At the PBE+D3(BJ) level, Al₃PAs₂ [P3m1] (+1.2% (0001) biaxial strain) shows an energy relative to the unstrained cell of 3.274 meV/atom and a mean in-plane stress, positive in tension of 1.980 GPa.

At the PBE level, MgZnO₂ [Cm] (+1.5% [010] uniaxial strain) shows an energy relative to the unstrained cell of 0.951 meV/atom and a uniaxial stress, positive in tension of 1.722 GPa.

According to CHGNet 0.3.0 (machine-learned potential), InNaO [P4/mmm] (+1.5% (001) biaxial strain) has an energy relative to the unstrained cell of 1.588 meV/atom and a mean in-plane stress, positive in tension of 0.929 GPa.

According to GFN1-xTB (tight binding), Si6Ge5C [Cm] (+5.4% shear strain between [001] and [010]) has an energy relative to the unstrained cell of 9.300 meV/atom and a shear stress of 2.680 GPa.

At the MACE-MPA-0 (machine-learned potential) level, TaNbCo₆ [P4/mmm] ((001) plane strained biaxially by +1.6%, remaining dimensions unchanged) shows an energy relative to the unstrained cell of 9.899 meV/atom and a mean in-plane stress, positive in tension of 7.839 GPa.

According to PBE+D3(BJ), HfPtSe₄ [P2/m] ((100) plane strained biaxially by -3.6%, remaining dimensions unchanged) has an energy relative to the unstrained cell of 25.40 meV/atom and a mean in-plane stress, positive in tension of -5.273 GPa.

At the PBE+D3 level, In₃GaSbAs₃ [Pm] (-0.75% (001) biaxial strain) shows an energy relative to the unstrained cell of 0.987 meV/atom and a mean in-plane stress, positive in tension of -0.750 GPa.

At the non-SCC DFTB (tight binding) level, silica [Fd3̄m] (+3.6% [001] uniaxial strain) shows an energy relative to the unstrained cell of 5.834 meV/atom and a uniaxial stress, positive in tension of 3.350 GPa.

According to GFN1-xTB (tight binding), Pb4SSe2Te [C2/m] (+1% uniaxial strain along [010]) has an energy relative to the unstrained cell of 0.516 meV/atom and a uniaxial stress, positive in tension of 0.661 GPa.

At the Stillinger-Weber (force field) level, Hg₄TeSe₃ [P4̄3m] ((001) plane strained biaxially by +3%, remaining dimensions unchanged) shows an energy relative to the unstrained cell of 16.83 meV/atom and a mean in-plane stress, positive in tension of 2.889 GPa.

According to PBE, WMoCo₆ [P6̄m2] (uniaxial ε_[112̄0] = +3%, ε⊥ = 0) (remark: doubtful) has an energy relative to the unstrained cell of 13.48 meV/atom.

At the WC level, baddeleyite-type titanium dioxide ((100) plane strained biaxially by +3%, remaining dimensions unchanged) (remark: doubtful: it includes the strain energy of another functional's geometry) shows an energy relative to the unstrained cell of 19.00 meV/atom.